DFT results

NaCl-type indium(II) selenide, (001)-oriented surface, 17.4 Å thick film | DFT (LDA) | mean density of states in a window of roughly ±0.2 eV centred on E_F 0.442 states/eV per atom
Pt3Rh in Fmmm, #69 | DFT-r2SCAN | bulk modulus K 275 GPa